1. C₉H₁₃Cl₂N₃O in P-1: HSE calculated direct gap Eg^dir 2.95 eV, calculated band gap including spin-orbit coupling 2.80 eV
2. Ga4 Rh5 Ti1 in P4/mmm: r²SCAN (remark: metallic, and in good metals electrons carry most of the heat) ratio of bulk to shear moduli (K/G) 2.51, longitudinal elastic wave velocity (vl) 5.65 km/s, transverse sound velocity 2.88 km/s, Debye velocity 3.23 km/s, TD 401 K, minimum phonon thermal conductivity 1.1 W/(m·K)
3. Fe3(O2)4(PO4)2 in P-1: HSE size of the largest magnetic moment inside any iron atomic sphere 3.82 μ_B, size of the largest magnetic moment inside any oxygen atomic sphere 0.57 μ_B
4. S3 Se1 V1 Y1 in P-1: r²SCAN+rVV10 elastic shear modulus 10.7 GPa, E 27.3 GPa, Poisson's ratio ν 0.28, D_calc 3.46 g/cm^3, bulk modulus B 19.1 GPa, universal anisotropy 2.4
5. Br6 Mg1 Pb1 Tl2 in P2₁/c: r²SCAN+rVV10 calculated minimum vertical band gap in the presence of SOC 2.86 eV
6. Ba3YMg4 in P4/mmm: r²SCAN hyperbolic window width 0.00 eV, interband ε2 averaged over 800–2500 nm 29
7. In5 La2 Mg1 in I4/mmm: r²SCAN product of resistivity and electron mean free path along the least favourable axis 19.4 ×10⁻¹⁶ Ω m²
8. Au3 Hf1 Sc2 in Cmmm: r²SCAN heat of formation -0.71 eV per atom
9. Cs2 Mo3 O12 Zr1 in C2/c: r²SCAN shifted to the HSE06 gap refractive index in the long-wavelength limit 1.84, optical dielectric constant 3.40, real part of the complex refractive index at 589 nm 1.89, birefringence Δn at long wavelengths 0.055, birefringence at 589 nm 0.059, V-number 29
10. C₄H₃N₂O₃PZn in P2₁/c: r²SCAN+rVV10 shifted to the HSE06 gap refractive index in the long-wavelength limit 1.77, optical dielectric constant 3.13, real part of the complex refractive index at 589 nm 1.81, birefringence Δn at long wavelengths 0.212, birefringence at 589 nm 0.238, V-number 29
11. BaPtSb in P63/mmc: r²SCAN+rVV10 Fermi-level DOS including spin-orbit effects 0.86 per eV per atom
12. F6 Fr1 Pa1 in R-3: r²SCAN mh (∥ ab) 2.5 m_0, effective hole mass along the crystallographic c axis 6.4 m_0
13. Dy1 Er1 O2 S1 in P3m1: HSE (remark: 4f levels left out) calculated direct gap Eg^dir 4.32 eV
14. KZnGaF6 in Imma: r²SCAN volume 14.8 Å³ per atom
15. Ba4 Pd3 Zn1 in Pmm2: r²SCAN Vzz at the Zn nucleus 5.97 ×10²¹ V/m², EFG asymmetry parameter η at the Zn site 0.33, magnitude of CQ(Zn) 17.6 MHz, highest ν_NQR(Zn) 5.17 MHz
16. Li3 S3 Sm1 in R-3: r²SCAN ab-plane effective electron mass 0.88 m_0, electron effective mass along [001] 4.9 m_0
17. Co4 Pd2 Pt1 in Cmmm: r²SCAN abs(m_spin) on Co (SOC) 2.07 μ_B, abs(m_spin) on Pd (SOC) 0.26 μ_B, abs(m_spin) on Pt (SOC) 0.32 μ_B, total spin moment (SOC included) 8.61 μB per formula unit
18. Ir12 Ni1 Ru3 in P4/mmm: r²SCAN second-order elastic constant C11 593 GPa, second-order elastic constant C12 239 GPa, second-order elastic constant C13 236 GPa, second-order elastic constant C33 584 GPa, second-order elastic constant C44 257 GPa, second-order elastic constant C66 275 GPa
19. Pd1 Rh2 Sn1 in I4/mmm: r²SCAN density of electronic states at εF 1.19 per eV per atom
20. Ge2 K1 Na3 Zn2 in Pm: r²SCAN occupation n_4p per Ge atom 4.0, band center ε_4p − EF of occupied Ge states -1.62 eV
21. C₁₀H₈CoN₁₄ in C2/c: r²SCAN+rVV10 total magnetic moment per atom 0.00 μB/atom
22. Co25 Si9 in P-3: r²SCAN magnetic polarization J 0.94 T, spin polarization at the Fermi level -45 %
23. Rh4 Ti1 in I4/m: r²SCAN product of resistivity and electron mean free path along the least favourable axis 13.2 ×10⁻¹⁶ Ω m²
24. perovskite LaWN₃: r²SCAN ΔE(VB1–VB2) 0.63 eV